Crystal & Symmetry & Functional & Calculated band gap [eV] \\
\hline
Mg3Zn12GeTe16 & I-4m2 & HSEsol & 1.13 \\
Au2WO4 & P-1 & HSE & 1.91 \\
BaAu2F8 & I-4 & HSE & 4.79 \\
Sr2CaZr3O9 & P4/mmm & HSE & 4.88 \\
Eu2PdGe & Amm2 & r2SCAN+rVV10 & 0.00 \\
SrMg2In2 & I4/mmm & r²SCAN & 0.00 \\
BiInO4 & P2/c & HSE & 1.10 \\
BiTa3O9 & Pnma & r²SCAN & 3.26 \\